- clean NiAl(110), Ga atom (in Cl2Ga; bonded to 2 Cl, and to 2 Ni of the surface) of reacted GaCl3 (split into Cl2Ga (on Al and Ni) and Cl (on Al and Ni)), surface coverage 1.08 nm⁻²: RPBE ΔSCF on r2SCAN+rVV10 geometries (remark: its lab check passed, but had no case like this; its calibration, in a metal, may not carry over; other products may be lower) E<sub>B</sub>(Ga 2p3/2) (E<sub>F</sub> = 0, calibrated to one experimental line) 1117.13 eV
- clean β-Ga<sub>2</sub>O<sub>3</sub>(010) surface, surface Ga atom (bonded to 3 O, and to O of the adsorbate; 0.1 Å below the adsorbate-free surface's top heavy atom) beside reacted hexafluoroacetylacetone (enol) (split into C5HF6O2 (on Ga and O) and H (on O)), surface coverage 0.73 nm⁻²: r2SCAN ΔSCF on r2SCAN+rVV10 geometries (remark: its lab check passed, but had no case like this; the surface is metastable, as it has a lower form; its calibration, in a metal, may not carry over; other products may be lower) Ga 2p3/2 core ionization energy (relative to the vacuum level of the surface with no adsorbate, calibrated using one experimental peak) 1123.44 eV